DFT results

Compound & Symmetry & Case & Method & Remark & Result \\
\hline
HBr/TiO2(110) (rutile, 7.8 molecules nm⁻² adsorbed on the clean surface) & - & 1.15 nm² surface cell & r2SCAN+rVV10 & a rebuilt layer, which a real surface needn't reach; from a provisional projection; sensitive to the slab's thickness & mean ICOHP of the intact back bonds to Ti after the modification (surface O bonded to 1 H of the added atoms) -4.17 eV \\
Ru2Si & Pnma & isolated [010] nanowire with a diameter of 0.93 nm, made, 21 atoms per unit cell, composition Ru14Si7, T = 300 K, transport along the wire axis & RPBE on rescaled r2SCAN geometries & not checked against measurements; functionals differ widely on its moments & ballistic conductance 4.01 G₀; ballistic conductance per cross-sectional area 0.446 ×10¹⁵ S/m²; ratio to the bulk's ballistic conductance per area 0.604; ratio to the bulk's conductivity (at the same constant relaxation time) 0.280; share of the ballistic conductance in the majority spin channel 47 % \\